At the PBEsol level, Y2AuGe in Amm2 shows an electronic density of states near the Fermi level (within about 0.2 eV) of 0.517 states/eV per atom, a Fermi velocity averaged over the Fermi surface of 3.357 10⁵ m/s, a modulus of rigidity (Hill average) of 46.16 GPa, a Young's modulus (Voigt–Reuss–Hill average) of 118.0 GPa, a ν (Hill average) of 0.278 and an isotropic aggregate VP of 4.310 km/s.